[r²SCAN with HSE06 band edges] AgSnO(PO4) (C2/c), Sn on Ag's site (remark: further charges may be stable): unpaired electrons (charge +1) = 0.00, unpaired electrons (charge 0) = 1
[r2SCAN meta-GGA] NbRuSb half-Heusler, (100) facet, outermost layer a half layer of Ru, subsurface NbSb, from the bulk band edges: electron affinity = 3.66 eV
[r2SCAN meta-GGA] AgZnAl2 (R-3m), (10-14) facet, outermost layer AgZnAl2, subsurface AgZnAl2: tensile surface stress averaged over directions = 2.9 N/m
[r2SCAN meta-GGA] gallium(III) phosphide, H diffusing interstitially, q=+1: migration barrier (in all three dimensions) = 0.77 eV
[r2SCAN meta-GGA] ordered Cu2Hg0.6Zn0.4SnS4 (C2), (20-1) facet, outermost layer S (out of CuS2), subsurface Zn, S, Cu, S, Sn, CuS2, Hg, CuS2, Sn, S, Cu, S, Zn, CuS2 and Sn, from the bulk band edges: ionization potential = 5.62 eV
[r2SCAN meta-GGA] Hf2TiPd4As4 (Pm), (001) surface, ending in As over Pd, Pd, As and Ti: work function = 5.15 eV
[r²SCAN+rVV10 with HSE06 band edges] Cd5TeS4 (I-4m2), N on Te's site, in the growth that favours it most (remark: further charges may be stable): formation energy with Fermi level in mid gap = 2.56 eV
[r²SCAN+U] Cu0.667Ni0.333Nb2O6 (Pbcn), randomly substituted solid solution: mixing energy = 0.8 meV/atom, interaction parameter = 0.031 eV per shared site, net spin moment = 0.15 μB/atom, density = 5.61 g/cm³, volume above Vegard's law = 0.1 %